Computed values

amorphous InGaZnO4, O atom (bonded to 1 Ga and 3 Zn; 3.60 Å from the defect) at an O vacancy holding two H (charge 0; as two H on metals; the missing O was bonded to 1 Ga and 3 Zn; nearest metals Zn at 1.7 Å, Zn at 1.9 Å, Zn at 2.5 Å, Ga at 3.1 Å and In at 3.4 Å) by r2SCAN (remark: not checked against measurements; a learned potential made the glass; with the core hole its sign may differ) => initial-state ΔBE(O 1s) vs. the O mean in the defect-free film 0.11 eV, O 1s binding energy shift in the initial-state approximation, relative to the same atom without the defect -0.09 eV